Computed values

Compound & Symmetry & System & Method & Remark & Result & expt. \\
\hline
HfMoN₂ & P6̄m2, No. 187 & (112̄0) slab, 6.0 Å film & GGA-PBEsol & - & nearest-neighbor distance averaged over all atoms 2.065 Å; height difference between the highest and lowest nuclei in the film 4.525 Å; minimum atomic pair distance r_min 1.999 Å & - \\
WVS₃Se & P3m1, No. 156 & neutral vacant vanadium site, 24-atom cell, from the pure elements & r²SCAN & doubtful: it includes the strain energy of another functional's geometry & E_f 5.90 eV & - \\
calcite-type FeBO3 & R-3c & Si substituting for B, 12.5% Si & r²SCAN & not the ground state; doubtful: two programs disagree under PBEsol & near-Fermi-level density of states (DOS, window half-width ≈ 0.4 eV) 0.359 states/eV per atom; spin polarization P close to the Fermi level -99.98 % & - \\
PtNiGeSi & P4mm, No. 99 & (110) slab, 9.4 Å film & LDA & - & near-Fermi-level density of states (DOS, window half-width ≈ 0.2 eV) 0.251 states/eV per atom & - \\
hcp Cd & P63/mmc & (10-10) surface, 15.2 Å film & r²SCAN+rVV10 & doubtful: it includes the strain energy of another functional's geometry & E_surf 0.64 J/m² & Cd (phase not stated): mean surface energy 0.67 J/m² (573 K) \\
ZrSnS₄ & P3m1, No. 156 & - & r²SCAN+D3(BJ) & - & unit cell dimension a 3.665 Å; unit-cell edge length c 11.85 Å & - \\
ZnGeN2 & P3m1 & - & r²SCAN & - & unit cell dimension a 3.171 Å; unit-cell edge length c 5.298 Å & - \\
ScInAlN3 & P3m1 & neutral Al vacancy, 24-atom cell, from the pure elements & GGA-PBE & doubtful: it includes the strain energy of another functional's geometry & E_f 7.23 eV & - \\
ordered Ta₀.₂₅Nb₀.₇₅S₂ & - & sheet & LDA & doubtful: it includes the strain energy of another functional's geometry & E_form -1.16 eV atom⁻¹ & - \\
AlB2-type DyGa₂ & - & (112̄0) slab, 4.3 Å film & GGA-PBE & - & work function Φ 3.83 eV & - \\
hexagonal rhenium diboride & - & (101̄0) slab, 10.1 Å film & RPBE & - & work function Φ 4.61 eV & - \\
YScFe₄ & F4̄3m, No. 216 & neutral vacant Y site, 24-atom cell & GGA-PBE & - & near-Fermi-level density of states (DOS, window half-width ≈ 0.4 eV) 1.015 states/eV per atom; spin polarization P close to the Fermi level -17.37 %; net spin magnetization integrated over the cell 22.29 μ_B; maximum site-projected spin moment 1.823 μ_B & - \\